Computed values

Calculations on valence-band holes in ordered GeTe₀.₅Se₀.₅ (R-3m, No. 166) with r2SCAN + SOC (remark: The undoped crystal's own electrons and holes change the coefficient by 10 μV/K or more up to 10¹⁸ per cm³ at 600 K and up to 10¹⁹ at 900 K, and the second set's often at heavier doping and lower temperature too. Those values hang on the gap, and on giving electrons and holes the same relaxation time. r2SCAN usually makes a gap too narrow. HSE06 gives these bands a gap of 0.44 eV) yield a Seebeck coefficient α for a doping density of 1e+18/cm³ at 900 K of 58 μV/K, a Seebeck coefficient α for a doping density of 1e+19/cm³ at 900 K of 141 μV/K and a Seebeck coefficient α for a doping density of 1e+20/cm³ at 900 K of 198 μV/K.

Calculations on valence-band holes in ordered Ba₁.₅Sr₀.₅NF (Cm, No. 8) with HSE06 + SOC (remark: The holes are so heavy that they may hop rather than move in bands, which the calculation assumes) yield a Seebeck coefficient α for a doping density of 1e+18/cm³ at 900 K of 894 μV/K, a Seebeck coefficient α for a doping density of 1e+19/cm³ at 900 K of 695 μV/K, a Seebeck coefficient α for a doping density of 1e+20/cm³ at 900 K of 497 μV/K and a Seebeck coefficient α for a doping density of 1e+21/cm³ at 900 K of 299 μV/K.

With r2SCAN + SOC, we obtain for valence-band holes in berlinite (AlPO₄) (remark: The holes are so heavy that they may hop rather than move in bands, which the calculation assumes) a Seebeck coefficient α for a doping density of 1e+18/cm³ at 900 K of 877 μV/K, a Seebeck coefficient α for a doping density of 1e+19/cm³ at 900 K of 679 μV/K, a Seebeck coefficient α for a doping density of 1e+20/cm³ at 900 K of 480 μV/K and a Seebeck coefficient α for a doping density of 1e+21/cm³ at 900 K of 283 μV/K.

With HSE06 + SOC, we obtain for valence-band holes in ZnWN₂ (P6₃mc, No. 186) a Seebeck coefficient α for a doping density of 1e+18/cm³ at 900 K of -74 μV/K, a Seebeck coefficient α for a doping density of 1e+19/cm³ at 900 K of 82 μV/K and a Seebeck coefficient α for a doping density of 1e+20/cm³ at 900 K of 160 μV/K.

With HSE06 + SOC, we obtain for n-type conduction in ordered Ba₀.₈Ca₀.₂F₂ (I4/m, No. 87) a Seebeck coefficient α for a doping density of 1e+18/cm³ at 900 K of -570 μV/K, a Seebeck coefficient α for a doping density of 1e+19/cm³ at 900 K of -373 μV/K, a Seebeck coefficient α for a doping density of 1e+20/cm³ at 900 K of -192 μV/K and a Seebeck coefficient α for a doping density of 1e+21/cm³ at 900 K of -78 μV/K.

Calculations on valence-band holes in Y₂SiO₅ (Pnma, No. 62) with HSE06 + SOC yield a Seebeck coefficient α for a doping density of 1e+18/cm³ at 900 K of 820 μV/K, a Seebeck coefficient α for a doping density of 1e+19/cm³ at 900 K of 622 μV/K, a Seebeck coefficient α for a doping density of 1e+20/cm³ at 900 K of 423 μV/K and a Seebeck coefficient α for a doping density of 1e+21/cm³ at 900 K of 221 μV/K.

Calculations on electrons in CuGa(SO4)2 (C2/m) with HSE06 + SOC yield a Seebeck coefficient α for a doping density of 1e+18/cm³ at 900 K of -562 μV/K, a Seebeck coefficient α for a doping density of 1e+19/cm³ at 900 K of -365 μV/K and a Seebeck coefficient α for a doping density of 1e+20/cm³ at 900 K of -180 μV/K.

Calculations on valence-band holes in Al₂CS (P-4m2, No. 115) with r2SCAN + SOC (remark: The undoped crystal's own electrons and holes change the coefficient by 10 μV/K or more up to 10¹⁸ per cm³ at 900 K, and the second set's often at heavier doping and lower temperature too. Those values hang on the gap, and on giving electrons and holes the same relaxation time. r2SCAN usually makes a gap too narrow. HSE06 gives these bands a gap of 1.18 eV) yield a Seebeck coefficient α for a doping density of 1e+18/cm³ at 900 K of 379 μV/K, a Seebeck coefficient α for a doping density of 1e+19/cm³ at 900 K of 574 μV/K, a Seebeck coefficient α for a doping density of 1e+20/cm³ at 900 K of 391 μV/K and a Seebeck coefficient α for a doping density of 1e+21/cm³ at 900 K of 234 μV/K.

Calculations on holes in CaRu2P2 (I4/mmm) with r2SCAN + SOC (remark: The undoped crystal's own electrons and holes change the coefficient by 10 μV/K or more up to 10²¹ per cm³ at 300 K, up to 10²¹ at 600 K and up to 10²¹ at 900 K, and the second set's often at heavier doping and lower temperature too. Those values, of which some even have their sign reversed, hang on the overlap, and on giving electrons and holes the same relaxation time. r2SCAN can close a real gap. HSE06 gives these bands no gap) yield a Seebeck coefficient α for a doping density of 1e+18/cm³ at 900 K of -2 μV/K, a Seebeck coefficient α for a doping density of 1e+19/cm³ at 900 K of -2 μV/K, a Seebeck coefficient α for a doping density of 1e+20/cm³ at 900 K of -2 μV/K and a Seebeck coefficient α for a doping density of 1e+21/cm³ at 900 K of -2 μV/K.

With HSE06 + SOC, we obtain for n-type conduction in PtIn₈O₈ (Fm-3m, No. 225) a Seebeck coefficient α for a doping density of 1e+18/cm³ at 900 K of -405 μV/K, a Seebeck coefficient α for a doping density of 1e+19/cm³ at 900 K of -216 μV/K and a Seebeck coefficient α for a doping density of 1e+20/cm³ at 900 K of -77 μV/K.

With HSE06 + SOC, we obtain for n-type conduction in ordered Ba₁.₅Ca₀.₅GeO₄ (P-3m1, No. 164) a Seebeck coefficient α for a doping density of 1e+18/cm³ at 900 K of -519 μV/K, a Seebeck coefficient α for a doping density of 1e+19/cm³ at 900 K of -323 μV/K and a Seebeck coefficient α for a doping density of 1e+20/cm³ at 900 K of -145 μV/K.

With r2SCAN + SOC, we obtain for valence-band holes in As (Cmce, No. 64) (remark: The undoped crystal's own electrons and holes change the coefficient by 10 μV/K or more up to 10¹⁹ per cm³ at 300 K, up to 10¹⁹ at 600 K and up to 10²⁰ at 900 K, and the second set's often at heavier doping and lower temperature too. Those values, of which some even have their sign reversed, hang on the gap, and on giving electrons and holes the same relaxation time. r2SCAN usually makes a gap too narrow. HSE06 gives these bands a gap of 0.28 eV) a Seebeck coefficient α for a doping density of 1e+18/cm³ at 900 K of -52 μV/K, a Seebeck coefficient α for a doping density of 1e+19/cm³ at 900 K of -11 μV/K, a Seebeck coefficient α for a doping density of 1e+20/cm³ at 900 K of 158 μV/K and a Seebeck coefficient α for a doping density of 1e+21/cm³ at 900 K of 97 μV/K.

Calculations on valence-band holes in ordered Mg₀.₅Zn₀.₅Se (Pna2₁, No. 33) with r2SCAN + SOC yield a Seebeck coefficient α for a doping density of 1e+18/cm³ at 900 K of 701 μV/K, a Seebeck coefficient α for a doping density of 1e+19/cm³ at 900 K of 503 μV/K, a Seebeck coefficient α for a doping density of 1e+20/cm³ at 900 K of 308 μV/K and a Seebeck coefficient α for a doping density of 1e+21/cm³ at 900 K of 134 μV/K.

With r2SCAN + SOC, we obtain for valence-band holes in RhSbAs (P2₁/c, No. 14) (remark: The undoped crystal's own electrons and holes change the coefficient by 10 μV/K or more up to 10¹⁹ per cm³ at 600 K and up to 10²⁰ at 900 K, and the second set's often at heavier doping and lower temperature too. Those values hang on the gap, and on giving electrons and holes the same relaxation time. r2SCAN usually makes a gap too narrow. HSE06 gives these bands a gap of 0.59 eV) a Seebeck coefficient α for a doping density of 1e+18/cm³ at 900 K of 50 μV/K, a Seebeck coefficient α for a doping density of 1e+19/cm³ at 900 K of 129 μV/K, a Seebeck coefficient α for a doping density of 1e+20/cm³ at 900 K of 293 μV/K and a Seebeck coefficient α for a doping density of 1e+21/cm³ at 900 K of 140 μV/K.

Calculations on n-type conduction in K₂LiAlP₂ (Ibam, No. 72) with HSE06 + SOC yield a Seebeck coefficient α for a doping density of 1e+18/cm³ at 900 K of -666 μV/K, a Seebeck coefficient α for a doping density of 1e+19/cm³ at 900 K of -468 μV/K, a Seebeck coefficient α for a doping density of 1e+20/cm³ at 900 K of -280 μV/K and a Seebeck coefficient α for a doping density of 1e+21/cm³ at 900 K of -132 μV/K.

Calculations on valence-band holes in vacancy-ordered double perovskite Cs₂ZrCl₆ with HSE06 + SOC yield a Seebeck coefficient α for a doping density of 1e+18/cm³ at 900 K of 842 μV/K, a Seebeck coefficient α for a doping density of 1e+19/cm³ at 900 K of 644 μV/K, a Seebeck coefficient α for a doping density of 1e+20/cm³ at 900 K of 445 μV/K and a Seebeck coefficient α for a doping density of 1e+21/cm³ at 900 K of 248 μV/K.

With HSE06 + SOC, we obtain for valence-band holes in AgCuGa₂Se₄ (I-4, No. 82) a Seebeck coefficient α for a doping density of 1e+18/cm³ at 900 K of 691 μV/K, a Seebeck coefficient α for a doping density of 1e+19/cm³ at 900 K of 494 μV/K, a Seebeck coefficient α for a doping density of 1e+20/cm³ at 900 K of 304 μV/K and a Seebeck coefficient α for a doping density of 1e+21/cm³ at 900 K of 146 μV/K.

Calculations on electrons in Pd3S (Cmcm) with HSE06 + SOC yield a Seebeck coefficient α for a doping density of 1e+18/cm³ at 900 K of 1 μV/K, a Seebeck coefficient α for a doping density of 1e+19/cm³ at 900 K of 0 μV/K, a Seebeck coefficient α for a doping density of 1e+20/cm³ at 900 K of -1 μV/K and a Seebeck coefficient α for a doping density of 1e+21/cm³ at 900 K of -14 μV/K.

Calculations on valence-band holes in Cd₄OF₆ (P4₂/nmc, No. 137) with HSE06 + SOC (remark: The holes are so heavy that they may hop rather than move in bands, which the calculation assumes) yield a Seebeck coefficient α for a doping density of 1e+18/cm³ at 900 K of 868 μV/K, a Seebeck coefficient α for a doping density of 1e+19/cm³ at 900 K of 670 μV/K, a Seebeck coefficient α for a doping density of 1e+20/cm³ at 900 K of 471 μV/K and a Seebeck coefficient α for a doping density of 1e+21/cm³ at 900 K of 272 μV/K.

With r2SCAN + SOC, we obtain for valence-band holes in Mg₂Te₃O₈ (C2/c, No. 15) a Seebeck coefficient α for a doping density of 1e+18/cm³ at 900 K of 771 μV/K, a Seebeck coefficient α for a doping density of 1e+19/cm³ at 900 K of 573 μV/K, a Seebeck coefficient α for a doping density of 1e+20/cm³ at 900 K of 375 μV/K and a Seebeck coefficient α for a doping density of 1e+21/cm³ at 900 K of 179 μV/K.

Calculations on holes in hexagonal La(OH)3 (P63/m) with HSE06 + SOC yield a Seebeck coefficient α for a doping density of 1e+18/cm³ at 900 K of 701 μV/K, a Seebeck coefficient α for a doping density of 1e+19/cm³ at 900 K of 503 μV/K, a Seebeck coefficient α for a doping density of 1e+20/cm³ at 900 K of 309 μV/K and a Seebeck coefficient α for a doping density of 1e+21/cm³ at 900 K of 142 μV/K.

With HSE06 + SOC, we obtain for valence-band holes in K₃V₅O₁₄ (P31m, No. 157) a Seebeck coefficient α for a doping density of 1e+18/cm³ at 900 K of 831 μV/K, a Seebeck coefficient α for a doping density of 1e+19/cm³ at 900 K of 633 μV/K, a Seebeck coefficient α for a doping density of 1e+20/cm³ at 900 K of 434 μV/K and a Seebeck coefficient α for a doping density of 1e+21/cm³ at 900 K of 234 μV/K.

With r2SCAN + SOC, we obtain for n-type conduction in LaSeF (P-6m2, No. 187) a Seebeck coefficient α for a doping density of 1e+18/cm³ at 900 K of -526 μV/K, a Seebeck coefficient α for a doping density of 1e+19/cm³ at 900 K of -330 μV/K and a Seebeck coefficient α for a doping density of 1e+20/cm³ at 900 K of -152 μV/K.

With r2SCAN + SOC, we obtain for valence-band holes in NaH₂AsO₄·H₂O (P2₁/m, No. 11) (remark: The holes are so heavy that they may hop rather than move in bands, which the calculation assumes) a Seebeck coefficient α for a doping density of 1e+18/cm³ at 900 K of 880 μV/K, a Seebeck coefficient α for a doping density of 1e+19/cm³ at 900 K of 682 μV/K, a Seebeck coefficient α for a doping density of 1e+20/cm³ at 900 K of 483 μV/K and a Seebeck coefficient α for a doping density of 1e+21/cm³ at 900 K of 286 μV/K.

With r2SCAN + SOC, we obtain for n-type conduction in Cd₂Os(CN)₆ (P-31m, No. 162) a Seebeck coefficient α for a doping density of 1e+18/cm³ at 900 K of -656 μV/K, a Seebeck coefficient α for a doping density of 1e+19/cm³ at 900 K of -460 μV/K, a Seebeck coefficient α for a doping density of 1e+20/cm³ at 900 K of -276 μV/K and a Seebeck coefficient α for a doping density of 1e+21/cm³ at 900 K of -139 μV/K.

Calculations on holes in In2SnTe4 (I-4) with r2SCAN + SOC (remark: The undoped crystal's own electrons and holes change the coefficient by 10 μV/K or more up to 10¹⁹ per cm³ at 600 K and up to 10¹⁹ at 900 K, and the second set's often at heavier doping and lower temperature too. Those values, of which some even have their sign reversed, hang on the gap, and on giving electrons and holes the same relaxation time. r2SCAN usually makes a gap too narrow. HSE06 gives these bands a gap of 0.66 eV) yield a Seebeck coefficient α for a doping density of 1e+18/cm³ at 900 K of -5 μV/K, a Seebeck coefficient α for a doping density of 1e+19/cm³ at 900 K of 208 μV/K, a Seebeck coefficient α for a doping density of 1e+20/cm³ at 900 K of 310 μV/K and a Seebeck coefficient α for a doping density of 1e+21/cm³ at 900 K of 128 μV/K.

With HSE06 + SOC, we obtain for n-type conduction in PbS₂ (I4/mcm, No. 140) a Seebeck coefficient α for a doping density of 1e+18/cm³ at 900 K of -68 μV/K, a Seebeck coefficient α for a doping density of 1e+19/cm³ at 900 K of -237 μV/K, a Seebeck coefficient α for a doping density of 1e+20/cm³ at 900 K of -167 μV/K and a Seebeck coefficient α for a doping density of 1e+21/cm³ at 900 K of -50 μV/K.

Calculations on electrons in Al2Se3 (Cc) with HSE06 + SOC yield a Seebeck coefficient α for a doping density of 1e+18/cm³ at 900 K of -570 μV/K, a Seebeck coefficient α for a doping density of 1e+19/cm³ at 900 K of -380 μV/K, a Seebeck coefficient α for a doping density of 1e+20/cm³ at 900 K of -233 μV/K and a Seebeck coefficient α for a doping density of 1e+21/cm³ at 900 K of -112 μV/K.

Calculations on valence-band holes in ordered MgTe₀.₇₅S₀.₂₅ (Pmn2₁, No. 31) with r2SCAN + SOC yield a Seebeck coefficient α for a doping density of 1e+18/cm³ at 900 K of 741 μV/K, a Seebeck coefficient α for a doping density of 1e+19/cm³ at 900 K of 543 μV/K, a Seebeck coefficient α for a doping density of 1e+20/cm³ at 900 K of 346 μV/K and a Seebeck coefficient α for a doping density of 1e+21/cm³ at 900 K of 156 μV/K.

Calculations on n-type conduction in GeNb₂O₆ (C2/c, No. 15) with r2SCAN + SOC yield a Seebeck coefficient α for a doping density of 1e+18/cm³ at 900 K of -796 μV/K, a Seebeck coefficient α for a doping density of 1e+19/cm³ at 900 K of -598 μV/K, a Seebeck coefficient α for a doping density of 1e+20/cm³ at 900 K of -400 μV/K and a Seebeck coefficient α for a doping density of 1e+21/cm³ at 900 K of -205 μV/K.

With r2SCAN + SOC, we obtain for holes in RbLu(SO4)2 (P2/c) (remark: The holes are so heavy that they may hop rather than move in bands, which the calculation assumes) a Seebeck coefficient α for a doping density of 1e+18/cm³ at 900 K of 881 μV/K, a Seebeck coefficient α for a doping density of 1e+19/cm³ at 900 K of 683 μV/K, a Seebeck coefficient α for a doping density of 1e+20/cm³ at 900 K of 484 μV/K and a Seebeck coefficient α for a doping density of 1e+21/cm³ at 900 K of 286 μV/K.

Calculations on holes in Au2SeS (Cm) with r2SCAN + SOC (remark: The undoped crystal's own electrons and holes change the coefficient by 10 μV/K or more up to 10¹⁸ per cm³ at 300 K, up to 10¹⁹ at 600 K and up to 10²⁰ at 900 K, and the second set's often at heavier doping and lower temperature too. Those values, of which some even have their sign reversed, hang on the gap, and on giving electrons and holes the same relaxation time. r2SCAN usually makes a gap too narrow. HSE06 gives these bands a gap of 0.55 eV) yield a Seebeck coefficient α for a doping density of 1e+18/cm³ at 900 K of -89 μV/K, a Seebeck coefficient α for a doping density of 1e+19/cm³ at 900 K of -52 μV/K, a Seebeck coefficient α for a doping density of 1e+20/cm³ at 900 K of 190 μV/K and a Seebeck coefficient α for a doping density of 1e+21/cm³ at 900 K of 120 μV/K.